{"compound": "Rb₃LiMn₂Br₈", "space_group": "#164", "method": "r2SCAN+U+rVV10", "E_f [eV/atom]": -1.61}
{"compound": "La7Bi", "space_group": "Fm-3m", "method": "r²SCAN", "La 5d projected DOS at the Fermi level (states/eV per La atom)": 0.91, "La 4f projected DOS at the Fermi level (states/eV per La atom)": 0.096, "Bi 6s projected DOS at the Fermi level (states/eV per Bi atom)": 0.005, "Bi 6p projected DOS at the Fermi level (states/eV per Bi atom)": 0.18}
{"compound": "RhPdBi", "space_group": "#129", "method": "HSE", "theoretical E_gap with SO coupling [eV]": 0.00}
{"compound": "CrNb₃Se₆", "space_group": "#1", "method": "r2SCAN + spin-orbit coupling", "anisotropy constant K [MJ/m³]": 0.042, "magnetic anisotropy energy (MAE) [meV per magnetic atom]": 0.056, "spin magnetization [T]": 0.17}